crystal  symmetry  system  theory  remark  migration energy E_m [eV]
Nb  Im-3m  jump of one solute Ti atom into a neighboring Nb vacancy, 2.86 Å jump with fractional vector 0.5, 0.5, 0.5  GGA-PBEsol  not checked against measurements  0.52